rev-vdW-DF2//r2SCAN+rVV10 gives hydroxylated α-Al2O3(0001) with 15.3 bridging OH/nm², after adsorption of 5.8 HF/nm² (surface unit cell of 1.37 nm²) (remark: a rebuilt layer, which a real surface needn't reach) a shift of the vacuum level from the unmodified surface, relative to the potential deep in the slab of 1.36 eV.